1. FeB-type YNi, (010) surface plane, 8.2 Å thick film: SevenNet-0 (machine-learned potential) E_surf 1.07 J m-2
2. SnGeTe2 in Cm, (010) surface plane, 8.5 Å thick film: revPBE (remark: doubtful: it includes the strain energy of another functional's geometry) E_surf 0.06 J m-2
3. molybdenum mononitride in P63/mmc, (10-10) surface plane, 9.9 Å thick film: PBE E_surf 1.90 J m-2
4. GeSiO4 in Cmmm, (100) surface plane, 6.1 Å thick film: MACE-MPA-0 (machine-learned potential) E_surf 0.93 J m-2
5. cobalt monoboride in Pnma, (001) surface plane, 7.8 Å thick film: PBEsol E_surf 3.60 J m-2
6. Sc2O3 in R-3, (11-20) surface, 5.4 Å film: PBE (remark: doubtful: it includes the strain energy of another functional's geometry) E_surf 1.28 J m-2
7. MgZnO2 in Pmc21, (010) surface plane, 5.6 Å thick film: rigid-ion Morse (force field) E_surf 1.21 J m-2
8. Ti2GaAl in Pmmm, (110) surface plane, 6.9 Å thick film: PBE E_surf 1.60 J m-2
9. ferrous sulfide in Pnma, (001) surface plane, 5.6 Å thick film: optB86b-vdW (remark: doubtful: it includes the strain energy of another functional's geometry) E_surf 0.71 J m-2
10. Li2BiNbO6 in R-3, (11-20) surface plane, 5.1 Å thick film: MACE-MPA-0 (machine-learned potential) E_surf 0.67 J m-2
11. BaGa2As2 in P21/c, (010) surface plane, 5.1 Å thick film: PET-OMat-S (machine-learned potential) E_surf 0.52 J m-2
12. β-LiAsSe2, (010) surface plane, 8.1 Å thick film: revPBE+D3(BJ) (remark: doubtful: it includes the strain energy of another functional's geometry) E_surf 0.54 J m-2
13. chalcopyrite zinc silicon diphosphide in I-42d, (110) surface plane, 17.2 Å thick film: PBE E_surf 0.81 J m-2
14. γ-YDS in P21/c, (010) surface plane, 10.8 Å thick film: MACE-MPA-0+D3(BJ) (machine-learned potential) E_surf 1.29 J m-2
15. chalcostibite-type copper antimony diselenide, (010) surface plane, 10.1 Å thick film: r2SCAN (remark: doubtful: it includes the strain energy of another functional's geometry) E_surf 0.27 J m-2
16. Mg5Au in R32, (10-10) surface plane, 7.7 Å thick film: r2SCAN (remark: doubtful: it includes the strain energy of another functional's geometry) E_surf 0.72 J m-2
17. ZrTi2N3 in I4/mmm, (110) surface, 4.4 Å film: PBEsol E_surf 1.51 J m-2
18. t-hafnium dioxide, (100) surface plane, 5.4 Å thick film: LDA (remark: doubtful: it includes the strain energy of another functional's geometry) E_surf 2.34 J m-2
19. WMo3 in Cmmm, (010) surface plane, 11.1 Å thick film: SevenNet-0 (machine-learned potential) E_surf 2.71 J m-2
20. Pd4GeSi in C2/m, (100) surface plane, 13.2 Å thick film: PBE (remark: doubtful: it includes the strain energy of another functional's geometry) E_surf 0.92 J m-2
21. TaZrN in P4/nmm, (100) surface plane, 6.2 Å thick film: PBEsol E_surf 2.37 J m-2
22. BaZrPI in R3m, (11-20) surface plane, 6.1 Å thick film: PBE (remark: doubtful: it includes the strain energy of another functional's geometry) E_surf 0.44 J m-2
23. chalcopyrite silver indium diselenide in I-42d, (110) surface plane, 6.6 Å thick film: PET-OMAD-S+D3(BJ) (machine-learned potential) E_surf 0.55 J m-2
24. Ge3SSeTe in P3m1, (11-20) surface plane, 9.9 Å thick film: PBEsol E_surf 0.35 J m-2
25. NbMoPd2Si2 in Pmn21, (100) surface, 7.4 Å film: PET-OMat-S (machine-learned potential) E_surf 2.17 J m-2
26. ZrSiS in P4/nmm, (100) surface, 16.0 Å film: r2SCAN E_surf 1.71 J m-2
27. InAl2N3 in Cmc21, (110) surface, 4.9 Å film: PBE E_surf 1.84 J m-2
28. α-aluminium hydride, (11-20) surface plane, 4.5 Å thick film: PBE E_surf 0.54 J m-2
29. IrCo3Ru2 in P-3m1, (10-10) surface plane, 6.8 Å thick film: PET-OMat-S (machine-learned potential) E_surf 2.45 J m-2
30. cubic barium difluoride in Fm-3m, (111) surface plane, 7.2 Å thick film: SevenNet-0 (machine-learned potential) E_surf 0.30 J m-2; vs observed: surface energy 0.28 J/m² (single crystal, (111) face, low temperature, cleavage)
31. HfSnS4 in Imma, (110) surface plane, 7.7 Å thick film: vdW-DF (remark: doubtful: it includes the strain energy of another functional's geometry) E_surf 0.46 J m-2
32. TaSi in P63/mmc, (0001) surface plane, 14.8 Å thick film: PBE (remark: doubtful: it includes the strain energy of another functional's geometry) E_surf 1.25 J m-2